Computed values

At the GGA-PBE level, YLuNb2O8 (space group P1) shows an energy of mixing from YNbO4 and LuNbO4 in the P21 structure of 1.825 meV/atom.